r2SCAN+rVV10 predicts that Al1 Cd1 Sb1 Te1 (Pmm2) has an E_f of -0.31 eV per atom.
r2SCAN predicts that N1 Si1 Ti3 (P4/mmm) has an E_f of -1.03 eV per atom.
r2SCAN predicts that Al1 As1 Mg2 N4 (P1) has an E_f of -0.86 eV per atom.
r2SCAN gives Ce1 Mn1 Si1 (P4/nmm) an E_f of -0.59 eV per atom.
r2SCAN+rVV10 predicts that Ge1 Se2 Sr2 Te2 (P2₁/m) has an E_f of -1.34 eV per atom.
r2SCAN+rVV10 predicts that TaTeCl9 (C2/c) has an E_f of -1.27 eV per atom.
r2SCAN gives Bi3 Er1 O6 (R3̄) an E_f of -1.89 eV per atom.
r2SCAN+U predicts that F48 Fe15 Pt1 Rb16 (Fmmm) has an E_f of -2.72 eV per atom.
r2SCAN+rVV10 gives KNa2GdBr6 (R3) an E_f of -1.95 eV per atom.
r2SCAN gives Au2 Mg1 (Cmcm) an E_f of -0.47 eV per atom.
r2SCAN gives Ca1 Pt1 Zn2 (Pnma) an E_f of -0.68 eV per atom.
r2SCAN predicts that Al1 Co2 Zr2 (Immm) has an E_f of -0.38 eV per atom.
r2SCAN gives Mn1 Mo1 V4 (P4/mmm) an E_f of -0.10 eV per atom.
r2SCAN predicts that Pd8 Sb4 Tm3 (Fm3̄m) has an E_f of -0.88 eV per atom.
r2SCAN gives Ga1 Pd1 Y2 (P2₁/m) an E_f of -0.80 eV per atom.
r2SCAN gives Bi1 Li1 O4 Si1 (Pnma) an E_f of -2.27 eV per atom.
r2SCAN predicts that Be1 Cd1 Se2 (I4̄2d) has an E_f of -0.82 eV per atom.
r2SCAN gives KBaBiWO6 (F-43m) an E_f of -2.28 eV per atom.
r2SCAN predicts that F3 Tl2 (C2/m) has an E_f of -1.92 eV per atom.
r2SCAN gives Co1 Mo1 (R3̄m) an E_f of 0.10 eV per atom.
r2SCANh gives Rb1 Sb1 Se2 (C2/c) an E_f of -0.83 eV per atom.
HSE06 gives Al2 Ga1 P3 (Cc) an E_f of -0.66 eV per atom.
r2SCAN+rVV10 gives NiAs-type NbS (P63/mmc) an E_f of -1.12 eV per atom.
r2SCAN+rVV10 predicts that B1 Ca1 Mg1 Ni3 (P6/mmm) has an E_f of -0.30 eV per atom.
HSE06 predicts that HgBeTe2 (I-42d) has an E_f of -0.37 eV per atom.
r2SCAN+rVV10 gives B1 F13 Sn5 (P2₁/c) an E_f of -2.60 eV per atom.
HSEsol predicts that Al15 As4 Cr1 Sb12 (R3m) has an E_f of -0.27 eV per atom.
r2SCAN predicts that O5 Sn2 Zn1 (Cmcm) has an E_f of -1.73 eV per atom.
r2SCAN+rVV10 gives Ca4Bi2O (I4/mmm) an E_f of -1.76 eV per atom.
r2SCAN gives Cu16Ga15WSe24S8 (P1) an E_f of -0.56 eV per atom.
r2SCAN predicts that AlSbO4 (I41md) has an E_f of -2.31 eV per atom.
r2SCAN predicts that Hf2TiN (Immm) has an E_f of -1.04 eV per atom.